Calculated properties

Formula  Case  Theory  N–N bond length at the defect [angstrom]
hexagonal lanthanum oxide  pair made of N incorporated on the O sublattice and N incorporated on the O sublattice, +2 charge state, O sites with CN = 6 and CN = 4, Cs symmetry  PBEsol at r2SCAN's lattice  1.259